Simulation summary

At the r2SCAN level, the (100) surface of Pt2HfSi [Cmcm] (ending in Pt2HfSi over Pt2HfSi) shows a surface energy σ of 2.16 J/m^2. At the r2SCAN level, Ba₂GdNbO₆ double perovskite(100) surface [I4/m, tetragonal] (outermost layer O, subsurface O and Ba₂GdNbO₂) shows a surface energy σ of 1.07 J/m^2.